{"formula": "Sb16Te3", "sg": "R-3m", "xc": "r2SCAN+D4", "volume [Å³/atom]": 31.3}
{"formula": "Hf2AlB", "sg": "P63/mmc", "xc": "r2SCAN", "volume [Å³/atom]": 17.9}
{"formula": "Y3Au2Ga3", "sg": "Cmcm", "xc": "r2SCAN", "volume [Å³/atom]": 21.4}
{"formula": "ScInSe2", "sg": "R-3m", "xc": "HSEsol", "volume [Å³/atom]": 24.6}
{"formula": "MgHg2ZnTe4", "sg": "I-4", "xc": "r2SCAN+rVV10", "volume [Å³/atom]": 32.6}
{"formula": "KBeAsO4", "sg": "I-4", "xc": "r2SCAN", "volume [Å³/atom]": 13.9}
{"formula": "MgGa2Te4", "sg": "I-4", "xc": "r2SCAN", "volume [Å³/atom]": 32.7}
{"formula": "Ba3In2Sb4", "sg": "Pnnm", "xc": "r2SCAN+rVV10", "volume [Å³/atom]": 37.7}